formula & case & method & remark & ⁶⁷Zn NQCC (C_Q) [MHz] \\
\hline
InGaZnO$_4$ (amorphous) & Zn atom (bonded to 5 O; to 6 O without the defect; 2.57 Å from the defect) at an O vacancy holding two H (charge +2; as one H on metal and a hydroxyl; the missing O was bonded to 1 In, 1 Ga and 1 Zn; nearest metals Ga at 1.8 Å, In at 2.4 Å, Zn at 2.5 Å, Zn at 3.0 Å and Ga at 3.6 Å) & LAK on r2SCAN geometries & such values missed their lab check; a learned potential made the glass & -24.1 \\